DFT results

With transition-state theory on r2SCAN+rVV10, we obtain for the reaction ZrCp(NMe2)3 → C11H22N3Zr* + H* (by C-H scission; ZrCp(NMe2)3 = (cyclopentadienyl)tris(dimethylamido)zirconium) on bare W(110) (1.13 nm² cell, gas at 10 Pa) (remark: this method missed its lab check on sticking probabilities; crowded by its periodic images) a log k_b (base 10, backward reaction, s⁻¹) at 250 °C of 2.0 and a log10 of the probability of reaction per gas-surface collision at 250 °C of 0.0.
Calculations on the reaction HfCl4 → HfCl3* + Cl* at a full inhibitor layer of acetylacetone (enol) (bound by Hacac → C5H7O2* + ½ H2; 2.7 per nm²), less one molecule per cell, on clean copper (111) surface (1.48 nm² cell, gas at 10 Pa) with transition-state theory on r2SCAN+rVV10 (remark: not checked against measurements; with estimated vibrations) yield a log k_b (base 10, backward reaction, s⁻¹) at 250 °C of 11.0.